First-principles data

Si$_4$O$_5$N$_2$/Si(001), N atom (bonded to 3 Si at 1.70 to 1.73 Å; 6.1 Å from the defect's centre; 1.9 Å into the amorphous Si4O5N2 from the interface) at a Si vacancy (charge -1; spin moment 1 μB; 1.8 Å into the Si from the interface) in a stack / PBEsol ΔSCF on HSE06 geometries (remark: atoms' shifts narrowly missed their lab check; one small model of the interface) / initial-state N 1s binding energy shift relative to the same atom in the defect-free structure: -0.09 eV / core-hole screening contribution to the N 1s shift with respect to the same atom in the absence of the defect: -0.06 eV
non-crystalline In–Ga–Zn oxide with [In]:[Ga]:[Zn] = 2:1:1, O atom (neighbours Ga at 1.86 Å (which has 5 O), Ga at 1.93 Å (5 O), In at 2.16 Å (4 O); 3.34 Å from the defect) at an O vacancy (charge +1; the missing O was bonded to 2 In and 1 Ga; nearest metals In at 1.9 Å, Ga at 2.2 Å, In at 2.2 Å, Zn at 3.8 Å and In at 3.9 Å) / r²SCAN (remark: not checked against measurements; a learned potential made the glass; this form is never the stable one in HSE06) / ¹⁷O isotropic hyperfine coupling constant: -21.1 MHz / smallest-magnitude principal value of the ¹⁷O hyperfine tensor: -11.8 MHz / principal ¹⁷O hyperfine coupling constant of intermediate magnitude: -11.9 MHz / oxygen-17 principal hyperfine parameter A of largest magnitude: -39.7 MHz
reaction CH$_2$FBr(g) + e⁻ → CHFBr⁻(g) + H(g) / ωB97M-V//ωB97X-D3(BJ) (remark: not checked against measurements) / thermochemical threshold at 0 K: 2.83 eV
Pd$_8$Al$_{21}$ in #88 / optB88-vdW//rev-vdW-DF2 (remark: counts from a falsely ferromagnetic state of an element) / ΔH$_f$(298 K), harmonic approximation: -0.561 eV/atom
a-SiO$_2$ with OH:Si = 1:6 (Si$_{36}$O$_{75}$H$_6$ cell), one triplet O2 molecule, at one cell's bottleneck, in a ring of 11 Si and 11 O atoms, centred 1.69 Å from the nearest atom of the undisturbed glass, closest contact O to O 2.45 Å, at the transition state / r2SCAN+rVV10 (remark: the glass is a bond-switching model; the search can miss sites where the gas takes an electron or reacts) / net AIM charge on the molecule: -0.03 e / fraction of the gas-phase spin moment remaining localized on the molecule: 0.98 / bond length of the molecule: 1.224 Å / max. glass-atom displacement: 1.80 Å / E$_{strain}$ (glass): 0.49 eV / residual deformation energy of the host after guest removal: 0.03 eV
K6ZnBi5 in Pmmn, r2SCAN structure, axes a < c < b / HSE (remark: without dispersion, so weakly bound layers or chains may lie too far apart; its Fermi surface is small, so slight doping could change this greatly) / mean Fermi velocity v$_F$: 4.20 ×10⁵ m/s
first TS in the Si-N bond-breaking reaction of OH⁻(aq) with the SiCN model cluster Si(NH$_2$)$_3$-N(CH$_3$)$_2$, 3 further explicit waters, etchant at 1 mol/L, associative path; at this point: Si-O forms and H transfer / B3LYP-D4/C-PCM / distance between the central Si and the leaving N: 1.816 Å / abs(ν$_{imag}$): 441 1/cm / interatomic distance r(Si-O) for the developing bond: 2.262 Å / angle between the forming bond and the leaving-group bond: 179 deg
bare monoclinic ZrO2(-111), C atom (bonded to 3 H and N; one of 4 alike) of intact adsorbed SiMe2(NMe2)2, coverage 0.75 per nm² / HSE06 ΔSCF on r2SCAN+rVV10 geometries (remark: its lab check passed, but had no case like this) / C 1s core-level binding energy (CLBE, from the surface's pre-adsorption vacuum level, aligned to one measured peak): 291.03 eV
shorted SrIrO$_3$(001)/BaTiO$_3$(001)/SrIrO$_3$(001) MFM stack (tetragonal P4mm ferroelectric, IrO$_2$ electrode termination), single-domain BaO-terminated slab, 17 cation layers thick, cubic perovskite SrIrO$_3$ constrained to the slab's in-plane lattice, abrupt contacts / PBEsol with a finer k-mesh on r2SCAN+rVV10 geometries (remark: the same calculation in r2SCAN+rVV10 missed its lab check; a band edge is near the Fermi level in r2SCAN+rVV10, so carriers may spill into the film; includes any change in the interface's bonding) / n-type SBH difference between polarization states (away from minus toward the electrode): 0.70 eV
gas-phase reaction Ti2I8 → 2 TiI4 / PBE0-D3(BJ) (remark: not checked against measurements) / heat of dissociation at 298 K: 24.1 kJ mol⁻¹ / molar reaction entropy at 298 K, 1 bar: 148 J/(mol K)
an N vacancy near the interface of SiO2 on GaN(1-100), 1.8 Å into the GaN from interface 2, at a site bonded to 4 Ga / r²SCAN (remark: one site in one model; not converged with the cell's size; the same calculation in HSE06 missed its lab check) / spacing of the (q/q−1) and (q+1/q) charge transition levels, U_eff = ε(q/q−1) − ε(q+1/q), at q = -1: 1.52 eV
reaction Al(EtCp)Cl* → AlCl* + (EtCp)* on Al/Ni-terminated NiAl(110) / RPBE//rev-vdW-DF2 (remark: this method puts whole depositions too far uphill) / ΔE$_{rxn}$ (species adsorbed separately): 0.52 eV